DFT results

monoclinic Rb$_2$SrPaS$_4$ (rubidium strontium protactinium sulfide) [P2/m, #10] by r²SCAN+rVV10 → nearest neighbours (Pa–S) 2.72 Å, nearest neighbours (Sr–S) 2.97 Å, nearest neighbours (Rb–S) 3.26 Å
orthorhombic UCoGe (uranium cobalt germanide) [Pnma, #62] by r2SCAN → nearest neighbours (Co–Ge) 2.45 Å, nearest neighbours (U–Co) 2.84 Å
RbTlMoBr6 [P-31c] by r²SCAN+U+rVV10 → nearest neighbours (Mo–Br) 2.61 Å, nearest neighbours (Tl–Br) 2.99 Å, nearest neighbours (Rb–Br) 3.34 Å
monoclinic Cu$_2$Cr$_3$NbS$_8$ (copper chromium niobium sulfide) [C2, #5] by r2SCAN → nearest neighbours (Cu–S) 2.25 Å, nearest neighbours (Cr–S) 2.40 Å, nearest neighbours (Nb–S) 2.40 Å
monoclinic Ta$_2$IrSe$_6$ (tantalum iridium selenide) [C2/m, #12] by r²SCAN+rVV10 → nearest neighbours (Ta–Se) 2.47 Å, nearest neighbours (Ir–Se) 2.54 Å
triclinic CsAuI$_6$ (cesium gold iodide) [P$\bar{1}$, #2] by r²SCAN+rVV10 → nearest neighbours (Au–I) 2.66 Å, nearest neighbours (I–I) 2.81 Å, nearest neighbours (Cs–I) 3.82 Å
orthorhombic Ti-Nb-Ir-Pt compound TiNbIrPt [Pmmm, #47] by r2SCAN → nearest neighbours (Nb–Ir) 2.77 Å, nearest neighbours (Ti–Pt) 2.77 Å
rhombohedral Hf$_6$O (hafnium oxide) [R$\bar{3}$, #148] by r2SCAN → nearest neighbours (Hf–O) 2.26 Å
RhCuZnGa [F-43m] by r2SCAN → nearest neighbours (Cu–Zn) 2.57 Å, nearest neighbours (Rh–Ga) 2.57 Å, nearest neighbours (Rh–Zn) 2.57 Å
tetragonal Sr$_2$Au$_3$Al$_4$Ge (strontium gold aluminum germanide) [P$\bar{4}$m2, #115] by r2SCAN → nearest neighbours (Au–Al) 2.55 Å, nearest neighbours (Al–Ge) 2.64 Å, nearest neighbours (Sr–Al) 3.39 Å
orthorhombic RaTa$_6$O$_{16}$ (radium tantalum oxide) [Amm2, #38] by r2SCAN → nearest neighbours (Ta–O) 1.88 Å, nearest neighbours (Ra–O) 2.74 Å
cubic Rh$_2$CuGe (rhodium copper germanide) [Fm$\bar{3}$m, #225] by r2SCAN → nearest neighbours (Rh–Cu) 2.57 Å, nearest neighbours (Rh–Ge) 2.57 Å
Pt7InSn2Bi2 [I4/mmm] by r2SCAN → nearest neighbours (Pt–Sn) 2.62 Å, nearest neighbours (Pt–In) 2.80 Å, nearest neighbours (Pt–Bi) 2.81 Å
KZnAsCl6 [P312] by r²SCAN+rVV10 → nearest neighbours (Zn–Cl) 2.46 Å, nearest neighbours (As–Cl) 2.50 Å, nearest neighbours (K–Cl) 3.07 Å
C14H14N4 [P-1] by r²SCAN+rVV10 → nearest neighbours (C–H) 1.08 Å, nearest neighbours (C–N) 1.27 Å, nearest neighbours (C–C) 1.39 Å
monoclinic Rb$_3$HoY$_2$Te$_6$ (rubidium holmium yttrium telluride) [C2/m, #12] by r²SCAN+rVV10 → nearest neighbours (Ho–Te) 3.08 Å, nearest neighbours (Y–Te) 3.10 Å, nearest neighbours (Rb–Te) 3.60 Å